r²SCAN run on CsSb4O6Cl in P6/mmm finished: D_calc = 4.41 g/cm3, decomposition energy (negative if stable) = 53 meV per atom, cohesive energy = 3.90 eV/atom
r²SCAN run on Ni9CuZn8TlTe2 in I-4m2 finished: D_calc = 8.65 g/cm3, cohesive energy = 3.26 eV/atom, total density of states (TDOS) at E_F = 0.39 per eV per atom
r²SCAN run on Fe4Ge2B in I4/mcm, no. 140 finished: D_calc = 7.51 g/cm3, cohesive energy = 4.72 eV/atom, total density of states (TDOS) at E_F = 0.542 per eV per atom
r²SCAN run on TaNiB2 in Pnma finished: D_calc = 11.46 g/cm3, decomposition energy (negative if stable) = -49 meV per atom, cohesive energy = 6.92 eV/atom, total density of states (TDOS) at E_F = 0.21 per eV per atom; vs lab value: TaNiB2 (phase not stated): density 10.1 g/cm³